compound  symmetry  system  functional  remark  result
TaW2N3  P3m1  neutral W vacancy (site 1 of 4), 48-atom cell  DFT (r2SCAN)  -  DOS within ~0.4 eV of EF 0.453 states/eV per atom
TaPt3Se6Te2  P3m1  neutral Te-on-Pt antisite (site 3 of 3), 36-atom cell  rVV10  -  DOS within ~0.4 eV of EF 0.442 states/eV per atom
Ba₃Cu₂Fe₂O₅Se₂  I4/mmm  -  DFT (PBEsol)  not the ground state  DOS within ~0.4 eV of EF 0.393 states/eV per atom; near-EF spin polarization -22.03 %; largest local spin magnetic moment μ_spin 3.138 μ_B
Rh7Ni2  P-31m  -  TM  -  DOS within ~0.4 eV of EF 1.512 states/eV per atom; near-EF spin polarization -1.66 %; largest local spin magnetic moment μ_spin 0.650 μ_B